Q: What does HISS give for Ba3IrO7 in P4/mbm?
A: The magnetic moment is 0.27 μB/atom.